Computed values

- hafnon (HfSiO4), Co-for-Hf substitution, charge +1, spin 3, about C1 symmetry, nucleus: O with 1 Si at 1.72 Å and 1 Hf at 2.41 Å, 2.34 Å from the atom with the most spin: HSE06 hybrid DFT (remark: a lower, rearranged state exists; the ground state is unsure) site-projected net spin of p character (PAW sphere) 0.699 electrons
- HfO2 (Pca21), Al on Hf's site next to N on O's site, charge +1, spin 1/2, on the O site with 3 Hf at a mean 2.10 Å, about C1 symmetry, nucleus: O with 3 Hf at 2.03 to 2.13 Å, 2.59 Å from the atom with the most spin: HSE06 hybrid DFT (remark: the electron may be partly the host's own) site-projected net spin of p character (PAW sphere) 0.025 electrons